{"formula": "Si(100)-(2×1), with one Cl on each dimer atom", "case": "etch step Cl2(g) → Cl (on the site's neighbour Si and the site's own Sn) + Cl (on the site's own Sn), with the surface's Si-Sn (the named bond) parted (the first reaction of Cl2 near the Sn-Si back bond of (*Si)2SnCl2; once the site has reacted with 1 Cl2; Sn in place of the reacting Si atom), 1.18 nm² cell", "xc": "r2SCAN+rVV10", "remark": "includes the strain of a crowded layer; so low a frequency is only rough", "lower bound on the imaginary frequency of the transition state [cm-1]": 41}